According to DFT-r2SCAN, monoclinic LuSeCl (space group #11) has a ΔH_f of -2.25 eV/atom.
According to r2SCAN+rVV10, NaCa2ScS4 (space group Cmmm) has a total magnetic moment per atom of 0.00 μB per atom.
According to DFT-HSE06, tetragonal CsAtF (space group #139) has a calculated direct band gap of 2.34 eV.
According to r2SCAN+rVV10, monoclinic MnSeI (space group #12) has an average volume per atom of 27.2 A^3/atom.